{"formula": "SrCa₅SeTe₅", "sg": "Cm, No. 8", "xc": "DFT (r2SCAN)", "enthalpy of formation [eV/atom]": -1.99}
{"formula": "nickel rhodium fluoride (NiRhF₆)", "sg": "P312, No. 149", "case": "neutral F interstitial, simulation box of 24 atoms", "xc": "r2SCAN+rVV10", "total spin magnetic moment of the cell [μ_B]": 8, "largest single-site spin moment (m_max) [μ_B]": 1.780}
{"formula": "Sr₂N₂I", "sg": "C2/c, No. 15", "xc": "DFT (r2SCAN)", "near-Fermi-level density of states (DOS, window half-width ≈ 0.4 eV) [states/eV per atom]": 0.403}
{"formula": "barium lanthanum iron oxide (Ba₂LaFeO₆)", "sg": "Fm3̄m, No. 225", "case": "Zr-for-La substitution, site fraction 1/4", "xc": "vdW-DF2", "total spin magnetic moment of the cell [μ_B]": 13, "largest single-site spin moment (m_max) [μ_B]": 2.662}
{"formula": "Nb-Ni compound Nb₂Ni", "sg": "I4/mcm, No. 140", "case": "Zr-for-Nb substitution, site fraction 1/16", "xc": "DFT (r2SCAN)", "near-Fermi-level density of states (DOS, window half-width ≈ 0.4 eV) [states/eV per atom]": 0.999}
{"formula": "Sr8AsP5", "sg": "I-4", "case": "neutral H interstitial, 28-atom cell", "xc": "DFT-LDA", "near-Fermi-level density of states (DOS, window half-width ≈ 0.4 eV) [states/eV per atom]": 0.751}
{"formula": "AgZn4", "sg": "I4/mmm", "xc": "vdW-DF", "near-Fermi-level density of states (DOS, window half-width ≈ 0.2 eV) [states/eV per atom]": 0.247}
{"formula": "Ag-Cu compound Ag₂Cu₇", "sg": "P3̄1m, No. 162", "case": "neutral missing Ag atom, simulation box of 27 atoms", "xc": "DFT (r2SCAN)", "near-Fermi-level density of states (DOS, window half-width ≈ 0.4 eV) [states/eV per atom]": 0.280}